Computed values

BLYP run on stishovite (silica) finished: total energy with respect to the C2221 structure = 328.2 meV per atom